DFT results

## GaTa2C MAX phase, tantalum-site sodium, 1 in 16
PBEsol results
substitution energy: 2.85 eV

## monoclinic Zn5MgSSe5 (space group Cm), zinc-site gallium (site 1 of 5), 1 in 15
HSE06 results
remark: doubtful
substitution energy: 1.80 eV